{"formula": "CdPbAs2", "sg": "P-4m2", "xc": "vdW-DF2", "density of states within about 0.2 eV of the Fermi level [states/eV per atom]": 0.272, "mean Fermi velocity [10⁵ m/s]": 3.753, "shear modulus (Hill average) [GPa]": 13.01, "Young's modulus (Hill average) [GPa]": 34.52, "elastic constant C11 [GPa]": 52.35, "elastic constant C12 [GPa]": 20.35}